Computed values

- monoclinic AlGa3Sb3As in Pm: TASK average electron effective mass 0.10 m_e
- monoclinic potassium nitrite (KNO2) in C2: r2SCAN (remark: doubtful) average electron effective mass 3.49 m_e
- tetragonal AuInS2 in P42/m: MN15-L (remark: doubtful) average electron effective mass 1.24 m_e
- monoclinic K2AlInO4 in P2/m: r2SCAN+D3(BJ) average electron effective mass 0.36 m_e
- In4AlSb5 in R3m: r2SCAN average electron effective mass 0.02 m_e
- tetragonal AgGa2SbTe2 in I-4m2: rMGGAC average electron effective mass 0.10 m_e
- rhombohedral GaAl4As3Sb2 in R3m: HSE06 average electron effective mass 0.12 m_e
- Li2AcBSe3S in Cm: AK13 average electron effective mass 0.52 m_e
- orthorhombic BaTl2S2Se2 in Cccm: rMGGAC average electron effective mass 0.46 m_e
- monoclinic MgZn3Ge2O8 in Cm: r2SCAN average electron effective mass 0.26 m_e
- monoclinic Cd2MgSeTe2 in C2: PBEsol average electron effective mass 0.06 m_e
- monoclinic CaSbO2Cl in P21/m: r2SCAN average electron effective mass 0.87 m_e
- cubic Fr2KYI6 in Fm-3m: r2SCAN+SOC (remark: doubtful) average electron effective mass 1.25 m_e
- LaSeS in Cm: r2SCAN+SOC average electron effective mass 0.59 m_e
- tetragonal RbMgSb in P4/nmm: mBJ average electron effective mass 0.32 m_e
- tetragonal Ba2YO3F in P4/nmm: r2SCAN+D3(BJ)-ATM average electron effective mass 0.69 m_e
- monoclinic BaSrLa2I10 in C2: AM05 (remark: doubtful) average electron effective mass 1.27 m_e
- triclinic In3AuO6 in P-1: SOGGA11 average electron effective mass 0.25 m_e
- orthorhombic MgZn4Se4Te in Imm2: WC average electron effective mass 0.10 m_e
- CuAgGa4As2S4 in C222: TASK average electron effective mass 0.18 m_e
- rhombohedral K2AuF in R-3m: HSE06 average electron effective mass 0.49 m_e
- Li2GaScO4 in P2/m: PBEsol average electron effective mass 0.49 m_e
- trigonal BeCd3SeTe3 in P3m1: r2SCAN average electron effective mass 0.13 m_e
- orthorhombic K2Li2TiSe4 in C222: SCAN+rVV10 (remark: doubtful) average electron effective mass 1.63 m_e
- hexagonal CsBeAs in P63/mmc: r2SCAN+rVV10 average electron effective mass 0.33 m_e
- monoclinic Li2LaBiSe4 in P2/m: r2SCAN average electron effective mass 0.36 m_e
- BaAlGaSe4 in Ama2: PBEsol average electron effective mass 0.41 m_e
- rhombohedral SrHgC2O6 in R-3: PBEsol average electron effective mass 0.86 m_e
- tetragonal AuIn5S4Se4 in P-42m: EV93 average electron effective mass 0.18 m_e
- tetragonal Cu2ZnI4 in I-42m: PBEsol average electron effective mass 0.21 m_e
- trigonal Cd2Mg2SeTe3 in P3m1: PBEsol average electron effective mass 0.11 m_e
- monoclinic K3CuAg2C6 in C2/m: r2SCAN average electron effective mass 0.54 m_e